compound; system; method; remark; result
pristine Mo(110); reaction thiophene → C4H4S* (with its ring open), A = 1.12 nm² per cell; rev-vdW-DF2//r²SCAN+rVV10; not checked against measurements; reaction energy with the products still adsorbed, referenced to the separated reactants -4.08 eV
am-Ga2O3; "Ga atom (neighbours O at 1.87, 1.88, 1.93, 1.98 and 2.02 Å; nearest metal Ga at 2.82 Å; 2.64 Å from the defect) at interstitial H (charge +1; as a hydroxyl; nearest metals Ga at 2.5 Å, Ga at 2.6 Å, Ga at 2.9 Å, Ga at 3.0 Å and Ga at 3.3 Å)"; HSE06 on r²SCAN geometries; "such values missed their lab check; a learned potential made the glass"; "C_Q (e²qQ/h) of ⁷¹Ga -13.8 MHz; EFG tensor asymmetry 0.11"
amorphous Al2O3 with 7.2 F atoms/nm²; "surface Al atom (bonded to F and 3 O; 1.6 Å below the adsorbate-free surface's top heavy atom) beside intact adsorbed AlMe2Cl, adsorbed at a surface density of 0.90 × 10¹⁴ per cm²"; HSE06 ΔSCF on r²SCAN+rVV10 geometries; "its lab check passed, but had no case like this; one small patch, and a learned potential made the glass; the surface is metastable, as it has a lower form; a bond of the surface opens"; binding energy offset of the aluminum 2p3/2 photoemission peak from the substrate's own peak -0.12 eV
amorphous phase of InGaZnO4 (270 K/ps quench); "O atom (neighbours Ga at 1.86 Å (which has 4 O), In at 2.08 Å (5 O), Zn at 2.24 Å (6 O), In at 2.30 Å (4 O); 3.53 Å from the defect) at an O vacancy holding one H (charge -1; as H on metal; the missing O was bonded to 2 In, 1 Ga and 1 Zn; nearest metals In at 1.9 Å, Ga at 1.9 Å, Zn at 2.0 Å, In at 2.7 Å and Ga at 3.6 Å)"; LAK ΔSCF on r²SCAN geometries; "not checked against measurements; a learned potential made the glass; it may ionize in a larger cell; metals trap two of the electrons, and in HSE06 such forms are almost never as stable as charge +1; without the cell's charged background, about 0.2 eV higher per unit of positive charge"; ΔBE(O 1s) relative to the O mean in the defect-free film 0.04 eV
Co(0001), with a full layer of H in fcc hollows; reaction aniline → NHPh* + H* (by N-H scission), 0.84 nm² cell; RPBE//r²SCAN+rVV10; r2SCAN+rVV10 missed its lab check on barriers; "activation energy from the adsorbed state 2.11 eV; E_TS relative to the separated reactants 2.48 eV"
bare monoclinic HfO2(-111) substrate; ordered monolayer of the phosphonic acid C8H19O3P (R-PO(OH)2 → RPO3H* + H*, R = octyl, H* on a surface anion), packing density 4.58 molecules/nm², 2 per supercell; optB88-vdW on rev-vdW-DF2 geometries; "this kind of calculation missed its lab check; such changes were mostly too negative; a proton has passed between the heads, so the equation gives their average form"; coating-induced vacuum level shift without band bending -1.41 eV
Ga-Zn-O in the amorphous phase (Ga:Zn at. ratio 2:1); "Ga atom (neighbours O at 1.85, 1.85 and 1.95 Å; nearest metal Ga at 3.12 Å; 1.79 Å from the defect) with the most spin in its sphere at an O vacancy (charge +1; the missing O was bonded to 2 Ga and 1 Zn; nearest metals Ga at 1.8 Å, Zn at 2.4 Å, Ga at 3.0 Å, Ga at 3.1 Å and Ga at 3.2 Å)"; LAK on r²SCAN geometries; "a learned potential made the glass; this form is never the stable one in HSE06"; "s contribution to the local spin moment in the PAW sphere 0.173 electrons; spin-up minus spin-down p occupancy of the atom's PAW sphere 0.128 electrons; d contribution to the atomic spin moment inside the PAW sphere -0.001 electrons"
Si(100)-(2×1):H with one H per dimer atom; reaction Si-H* + Ru(chd)(CO)3 → Si-Ru(CO)3(chd·H)* (Ru(chd)(CO)3 = tricarbonyl(1,3-cyclohexadiene)ruthenium), in-plane cell area 1.18 nm², pressure of the gas 10 Pa; transition-state theory on ωB97M-V//r²SCAN+rVV10; "r2SCAN+rVV10 missed its lab check on sticking probabilities; the product can fall back, so it assumes a further step that takes 1 s; the saddle may be that of another motion; with estimated vibrations"; "log10(r_net / s⁻¹) per site at 150 °C, competing reactions neglected -11.7; log10(r_net / s⁻¹) per site at 250 °C, competing reactions neglected -10.4; log10(r_net / s⁻¹) per site at 350 °C, competing reactions neglected -10.8; log10(r_net / s⁻¹) per site at 450 °C, competing reactions neglected -11.2"